Calculated properties

Q: What does r2SCAN+rVV10 give for organosilicate glass (SiCOH) with one methyl group to three Si (remark: the glass is a bond-switching model)?
A: The calculated band gap including tail states is 6.22 eV.